Boltzmann equation in r²SCAN, with O's mass set to 4 run on rock-salt strontia, temperature: 300, grain: 20, mass of: O, mass: 4.0 finished: average lattice thermal conductivity at room temperature for a grain size of 20 nm (BTE, r2SCAN, atomic mass of one element modified) = 8.22 W m-1 K-1
r2SCAN meta-GGA run on BaMg2O3 in Cmc21, temperature: 300 finished: c-axis κ_lat at room temperature from first-principles Boltzmann transport (r²SCAN) = 6.34 W m-1 K-1
r²SCAN+rVV10 run on Y2ZrO5 in C2/c finished: E_form = -3.82 eV per atom
Meep, on r²SCAN+rVV10 run on PdSbTe in P213 finished: wire-grid extinction ratio (ER) at λ = 248 nm = 20.0 dB, wire-grid transmission for the passed polarisation at 248 nm = 44 %
Boltzmann equation in r²SCAN run on BaTm2O4 in Cmcm finished: ratio of coherence conductivity κc to total lattice thermal conductivity κL at room temperature (BTE with the r2SCAN functional) = 4.51 %, r2SCAN anisotropy ratio (max/min) of the lattice thermal conductivity κL at room temperature = 1.66, lowest directional κL at room temperature (r2SCAN) = 6.18 W m-1 K-1, mean phonon Γ/ω (r2SCAN, 300 K) = 2.3 %, BTE-calculated mean phonon thermal conductivity κph at room temperature using the r²SCAN functional = 7.64 W m-1 K-1
r2SCAN meta-GGA run on Ti3TaGe2C2 in P3m1 finished: V/N = 13.5 Å³ per atom
r2SCAN meta-GGA run on tin(II) orthophosphate in P21/c finished: bulk modulus B0 = 16 GPa
HSE06 hybrid DFT run on In2Te2S in Cc finished: calculated E_gap = 1.97 eV
HSE06 hybrid DFT run on SrSn3Te4 in P4/mmm finished: calculated E_gap = 0.53 eV
r2SCAN meta-GGA run on SmTh3Pt12 in P4/mmm finished: V/N = 18.5 Å³ per atom
r²SCAN+rVV10 run on BiIrSe in P213 finished: theoretical density = 12.64 g cm⁻³, energy above the lowest-energy combination of other phases = -79 meV per atom, cohesive energy (E_coh) = 4.61 eV per atom; vs expt.: density = 12.82 g/cm³ (pyrite type, 298 K, ordered, X-ray density)
r²SCAN+U run on Dy2VO5 in P21/c (remark: 4f levels left out) finished: calculated EP at the smallest direct gap = 0.00 eV, calculated optical absorption edge minus bandgap = 0.17 eV, birefringence (λ = 589 nm) = 0.138, real part of the complex refractive index at 589 nm = 2.21
Boltzmann equation in r²SCAN run on MgHgZn2S4 in I-4, temperature: 300, grain: 20 finished: BTE-calculated mean phonon thermal conductivity κph at room temperature using the r²SCAN functional = 3.25 W m-1 K-1, lattice contribution to the thermal conductivity along the least conducting axis at room temperature, calculated by solving the BTE with the r²SCAN functional = 3.10 W m-1 K-1, max/min LTC anisotropy at room temperature (DFT-r2SCAN + BTE) = 1.07, average relative linewidth ⟨Γ/ω⟩ at room temperature from the r2SCAN phonon Boltzmann equation = 1.92 %, ratio of coherence conductivity κc to total lattice thermal conductivity κL at room temperature (BTE with the r2SCAN functional) = 3.53 %, r2SCAN orientationally averaged lattice thermal conductivity κ_lat for 20 nm grains at room temperature = 1.11 W m-1 K-1
r2SCAN meta-GGA run on Ti6ON in P-31c finished: modulus of rigidity = 78 GPa, Young's modulus = 203 GPa
r2SCAN meta-GGA run on Zr4CuO2 (131) surface in Cmcm finished: surface energy γ = 1.72 J m⁻²
r2SCAN meta-GGA run on CaNiF6 in R-3 finished: V/N = 12.8 Å³ per atom
r2SCAN meta-GGA run on Sr4Ga3Ge in Amm2 finished: V/N = 30.5 Å³ per atom
anisotropic Eliashberg theory in r²SCAN run on NbMoGaC in P63mc, spin-orbit: if heavy finished: superconducting transition temperature from anisotropic Eliashberg theory in r2SCAN, including any correction for spin-orbit coupling = 9.6 K
r²SCAN+U run on AlTi2O5 in Cmcm (remark: without LO-TO splitting) finished: ω_max(Γ) = 810 cm-1
DD-RSH-CAM with spin-orbit coupling run on alpha-zinc dichloride finished: calculated E_gap = 7.86 eV
HSE06 hybrid DFT run on Li2SnGeS4 in Cm finished: calculated E_gap = 2.70 eV
HSE06 hybrid DFT run on Cu2MgSiSe2S2 in C2 finished: calculated E_gap = 2.50 eV
r2SCAN meta-GGA run on orthorhombic tungsten monophosphide finished: magnetic moment = 0.00 μB per atom
r²SCAN+rVV10 run on Sr14Nb6O29 (111) surface in P1 finished: surface energy γ = 1.09 J m⁻²
r²SCAN+U run on CaCu3Fe2Sb2O12 in Pn-3 finished: site magnetic moment (max.) = 4.02 Bohr magnetons, magnetisation μ0M = 0.39 T, ferromagnetic stabilization energy relative to the lowest competing magnetic order = -42 meV per magnetic atom
Boltzmann equation in r²SCAN+U run on MnVO4 in Imma (remark: without scattering by spins) finished: κ_lat anisotropy ratio (max/min) at room temperature from BTE calculations using r2SCAN with a Hubbard U correction = 3.97, lowest directional κL at room temperature (r²SCAN+U) = 4.55 W m-1 K-1, Tr(κph)/3 at room temperature from the phonon Boltzmann equation at the r2SCAN+U level = 12.32 W m-1 K-1
r2SCAN meta-GGA run on GeSi2O6 in C2 finished: magnetic moment = 0.00 μB per atom
r2SCAN meta-GGA run on Ca6Al2O in C2/m finished: V/N = 26.7 Å³ per atom
r2SCAN meta-GGA run on TaSbO4 in Pnna finished: ion-clamped dielectric constant (r²SCAN) = 5.34
r2SCAN meta-GGA run on Ho3RuC4 in C2/m finished: E_form = -0.46 eV per atom
r2SCAN meta-GGA run on CuBSeS in Cc finished: lattice contribution to the thermal conductivity at room temperature, maximized over direction (Boltzmann equation, r2SCAN functional) = 8.96 W m-1 K-1
r2SCAN meta-GGA run on Cs3BAsP (11-1) surface in Cc (remark: perhaps lowered by a distortion) finished: surface energy γ = 0.23 J m⁻²